First-principles data

Q: What does ωB97M-V without VV10//ωB97X-D3(BJ) give for gaseous SiS2 (name: silicon disulfide)?
A: The dipole moment is 0.00 D.

Task: estimate the transition-state theory on optB88-vdW//r2SCAN+rVV10 result for tricarbonyl(trimethylenemethane)ruthenium adsorbed on a full inhibitor layer of aniline (bound by aniline → C6H6N* + H*; 2.7 per nm²) on clean NiSi(010) (Pnma setting, b the shortest axis) (1.13 nm² cell) (remark: not checked against measurements; the slab has a lower form; with estimated vibrations).
Answer: Arrhenius Ea for molecular desorption at 250 °C 0.86 eV, log10 of the rate constant for non-dissociative desorption in s⁻¹ at 150 °C 7.3, log10 of the rate constant for non-dissociative desorption in s⁻¹ at 250 °C 9.3 and log10 of the rate constant for non-dissociative desorption in s⁻¹ at 350 °C 10.6

Task: estimate the HSE06 (relaxed in HSE06) result for F at an interstitial site in amorphous In-Ga-Zn oxide (In:Ga:Zn = 2:1:3 at. ratio) (at a site where it rests at charge -1 as a fluoride ion, with F bonded to Zn at 1.95 Å, Zn at 1.96 Å, In at 2.60 Å, Fermi level at the conduction band minimum, against ½F2) (remark: a learned potential made the glass; not checked against measurements; one site in one model).
Answer: formation energy in charge state -1 -2.91 eV

Task: estimate the vdW-DF2 result for hexafluoroacetylacetone (enol) adsorbed on TiN(111), with a full layer of O in the places of the next N (coverage 1.08 per nm², intact) (remark: not checked against measurements; an idealized termination; a bond of the surface opens).
Answer: Ead (negative values indicate attraction to the surface) -1.36 eV

Task: estimate the one-shot HSE06 on r2SCAN+rVV10 orbitals and geometries result for an isolated slab with 6 metal-atom layers built from bulk antipolar Pbca HfO2 in the (100) orientation (indexed on a 10.0 × 5.2 × 5.0 Å cell, with 1 × (O replaced by 2 Cl) on each face per 26 Å² cell) (remark: this method missed its lab check; the k-mesh can miss a band edge).
Answer: depth of the bulk valence band maximum below the average of the two surface vacuum levels 9.80 eV

Q: What does DFT (r2SCAN) give for the hcp Ru(0001) / Pd3Si-terminated Fe2P-type Pd2Si(0001) junction (listed from the bottom up, matched at 16:3 surface cells, strained by up to 1.8%, each crystal's close-packed rows turned from the last one's by 21°) (remark: an idealized interface)?
A: The net sheet charge density of the lower Ru (Bader partitioning) is -0.4 e/nm² and the net Bader charge per area of the upper Pd2Si is 0.4 e/nm².

Q: What does PBE0-D3(BJ)//ωB97X-D3(BJ) give for the gas-phase dissociative electron attachment e⁻ + AlCl(NMe3) → AlCl⁻ + NMe3 (remark: not checked against measurements)?
A: The 0 K thermochemical threshold energy is 0.39 eV.

Task: estimate the RPBE result for silver cluster containing 5 atoms, supported on platinum(111) (unreacted with the surface) (remark: the same calculation in r2SCAN+rVV10 missed its lab check).
Answer: energy of the heaped or upright form less the flat-lying form 0.43 eV

Q: What does ωB97M-V//ωB97X-D3(BJ) give for SnH2F⁻(g) → SnHF⁻(g) + H(g) (remark: not checked against measurements)?
A: The reaction energy for dissociation at 0 K is 2.75 eV.

Task: estimate the rev-vdW-DF2 with HSE06 band edges result for the point defect Nb(W) in tungstic oxide (P21/c) (with the pure elements as reservoirs) (remark: not checked against measurements).
Answer: midgap formation energy -0.20 eV and lowest-formation-energy charge state at midgap -1 e

Q: What does PBEsol + Boltzmann transport with a constant mean free path give for SrPtIn (Pnma) (r2SCAN structure, axes b < a < c) (remark: not checked against measurements)?
A: The transverse orbital magnetoresistance Δρ/ρ at Bλ = 100 T nm (averaged over three axes) is 2.8 %, the transverse orbital magnetoresistance Δρ/ρ at Bλ = 1000 T nm (averaged over three axes) is 64 %, the orbital magnetoresistance with field parallel to current (average of three axes, B times mean free path = 100 T nm) is 1.5 % and the orbital magnetoresistance with field parallel to current (average of three axes, B times mean free path = 1000 T nm) is 25 %.

Task: estimate the scalar-relativistic r2SCAN result for a neutral B atom interacting with a neutral Nb atom in vacuum (lowest electronic state found).
Answer: relative energy E_rel of the second-lowest vs. the lowest electronic configuration found at 1.3 Å 0.33 eV, relative energy E_rel of the second-lowest vs. the lowest electronic configuration found at 1.4 Å 0.21 eV, relative energy E_rel of the second-lowest vs. the lowest electronic configuration found at 1.5 Å 0.28 eV and relative energy E_rel of the second-lowest vs. the lowest electronic configuration found at 1.6 Å 0.37 eV

Task: estimate the DFT (PBEsol) result for zinc blende Al0.67Sc0.33N doped with 2.08% B on the cation sites (stress-free, one quasi-random Al31Sc16BN48 cell) (remark: the same calculation in HSE06 missed its lab check).
Answer: calculated energy band gap (counting any defect levels) 2.6 eV

Task: estimate the DFT (PBEsol) result for diffusion of the Si vacancy along the metastable form of the coincidence interface of C54 TiSi2(001) with N-terminated wurtzite AlN(000-1) (matched at 4:9 surface cells, rotated by 0.1°, AlN strained by 2.5% and 1.9%, with a the shortest axis and c the longest) (remark: the same calculation in r2SCAN missed its lab check; an idealized interface; may depend on the cell's width; the clean interface may be only metastable).
Answer: energy barrier to migration along [110] 2.22 eV, in-plane diffusion barrier ⊥ [110] 2.22 eV, minimum migration barrier over directions, relative to the bulk value 1.73 eV and migration barrier in the easiest direction minus the bulk's, plus the segregation energy -0.79 eV

Task: estimate the transition-state theory on optB88-vdW//r2SCAN+rVV10 result for methoxo(methyl)bis(methylcyclopentadienyl)hafnium adsorbed on a full inhibitor layer of pyridine (bound by pyridine → C5H4N* + ½ H2; 4.7 per nm²), less one molecule per cell, on bare W(110) (1.48 nm² cell, gas at 10 Pa) (remark: not checked against measurements; the reference layer relaxed to a lower form; with estimated vibrations).
Answer: common logarithm of the fraction of sites occupied by the intact molecule at equilibrium at 250 °C, disregarding reactions -5.5

Task: estimate the RPBE//rev-vdW-DF2 result for *Mo(N(CH3)2)4 → *Mo(CH3NCH2)(N(CH3)2)3 + *H over O/Mo(110) (O precoverage 4.6 atoms/nm²) (1.75 nm² cell).
Answer: intrinsic activation energy of the surface step, from the adsorbed reactant 0.55 eV, apparent activation energy relative to the gas-phase reactant 0.47 eV and difference in gas-referenced transition-state energy between the covered and clean surfaces (covered − clean) 0.74 eV